formula; method; remark; common logarithm of an upper bound to k in s⁻¹ at 300 °C, N2 bath gas at 100 Pa
gas-phase reaction RuO4 → RuO3 + O; a collision-limit estimate on r²SCAN-D4//PBE0-D3(BJ) with Lindemann falloff; "not checked against measurements; the products need a change of spin"; -25.0
gas-phase reaction cyclo[C(CH3)CH2CH2CHCHCH] → cyclo[C(CH3)CHCH2CHCHCH] + H; a collision-limit estimate on r²SCAN-D4//PBE0-D3(BJ) with Lindemann falloff; not checked against measurements; -9.8